Computed values

Within HSE06, Al-site Y in α-Al2O3 in R-3c (charge +1, spin 1/2, about C1 symmetry, nucleus: Al with 6 O at 1.84 to 1.98 Å, 1.88 Å from the atom with the most spin) (remark: the isotropic part lacks core polarization) is found to have an isotropic component of the aluminum-27 hyperfine interaction of -17.6 MHz and an axial part b of the aluminum-27 hyperfine interaction (A∥ = A_iso + 2b) of 0.89 MHz. Within transition-state theory on optB88-vdW//r2SCAN+rVV10, the reaction Mo(C6H6)2 → C12H11Mo* + H* (by C-H scission) on clean (0001) surface of ruthenium (A = 1.01 nm², P = 10 Pa) (remark: r2SCAN+rVV10 missed its lab check on sticking probabilities; a structure isn't fully relaxed; assumes that the H is carried off; crowded by its periodic images; the adsorbed molecule has a nearly broken bond) is found to have a log10(net TOF / s⁻¹) at 150 °C, without competing reactions of 1.9, a log10(net TOF / s⁻¹) at 250 °C, without competing reactions of 3.9, a log10(net TOF / s⁻¹) at 350 °C, without competing reactions of 4.1 and a log10(net TOF / s⁻¹) at 450 °C, without competing reactions of 4.1.